DFT results

formula	space group	system	theory	remark	result
hexagonal CuEr3SiS7(11-20) slab	P6_3	top layer Er, then ErS	r²SCAN	4f levels left out	E − E_VBM of occupied surface states 0.55 eV; energy separation of unfilled surface states below the conduction-band bottom 0.23 eV; isotropic surface stress f (tensile positive) 0.3 N/m
monoclinic Sr2SnO8H8(1 0 0) slab	P2_1/c	top layer H (out of OH), then O, H, O (out of OH) and Sr	r²SCAN	-	E − E_VBM of occupied surface states 0.74 eV; isotropic surface stress f (tensile positive) 0.2 N/m
monoclinic C4H3KN2O4(0 1 0) slab	C2/c	top layer O, then C	r²SCAN+rVV10	-	E − E_VBM of occupied surface states 0.30 eV; isotropic surface stress f (tensile positive) -0.3 N/m
BaSr2GaO4F	I4/mcm	(112) surface, ending in half a plane of Ga2F2 over O	r²SCAN	-	E − E_VBM of occupied surface states 0.27 eV; energy separation of unfilled surface states below the conduction-band bottom 1.02 eV; isotropic surface stress f (tensile positive) 0.9 N/m
tetragonal K2AlF5 (potassium pentafluoroaluminate)	P4/mmm	(1 0 1)-oriented surface, top layer half a layer of KF, then 2 F	r²SCAN	-	E − E_VBM of occupied surface states 0.36 eV; isotropic surface stress f (tensile positive) 0.3 N/m
orthorhombic VLa3O6(1 1 0) slab	Cmc2_1	top layer O, then La, O and V	r²SCAN+U	-	E − E_VBM of occupied surface states 0.10 eV; energy separation of unfilled surface states below the conduction-band bottom 0.23 eV; isotropic surface stress f (tensile positive) -0.1 N/m
monoclinic CrAlY2O6(1 1 -3) slab	P2_1/c	top layer O, then 3 O	r²SCAN+U	-	E − E_VBM of occupied surface states 0.31 eV; energy separation of unfilled surface states below the conduction-band bottom 1.01 eV; isotropic surface stress f (tensile positive) 2.1 N/m
trigonal Nb4Ca5O15(0001) slab	P-3m1	top layer Ca, then 3 O	r²SCAN	-	E − E_VBM of occupied surface states 0.27 eV; isotropic surface stress f (tensile positive) -0.5 N/m
titanium dioxide(B)	C2/m	(0 0 1)-oriented surface, top layer O, then O and Ti2O	r²SCAN	-	E − E_VBM of occupied surface states 0.27 eV; isotropic surface stress f (tensile positive) 3.7 N/m
orthorhombic RhYO3(0 0 1) slab	Pnma	top layer 2 O, then O	r²SCAN	-	E − E_VBM of occupied surface states 0.20 eV; energy separation of unfilled surface states below the conduction-band bottom 0.41 eV; isotropic surface stress f (tensile positive) 1.2 N/m
Cs2TcF6	P-3m1	(01-11) surface, ending in 2 F over F	r²SCAN	-	E − E_VBM of occupied surface states 0.25 eV; isotropic surface stress f (tensile positive) 0.2 N/m
anti-Ruddlesden-Popper Ba4Sb2O(1 0 1) slab	I4/mmm	top layer half a layer of BaO, then Ba	r²SCAN+rVV10	-	E − E_VBM of occupied surface states 0.11 eV; isotropic surface stress f (tensile positive) 0.2 N/m